First-principles data

Q: What does DD-PBE0 on HSE06 geometries give for Ti_Si–P_Si in 4H-CSi [P63mc] (4H polytype, charge 0, spin 1/2, on the quasi-cubic site of Si and the quasi-cubic site of Si, about C1 symmetry, nucleus: Si with 4 C at 1.85 to 1.91 Å, 3.17 Å from the atom with the most spin) (remark: the isotropic part lacks core polarization)?
A: The isotropic hyperfine constant a(²⁹Si) is -31.1 MHz and the anisotropic part b of the silicon-29 hyperfine interaction (where A∥ = a + 2b) is -1.18 MHz.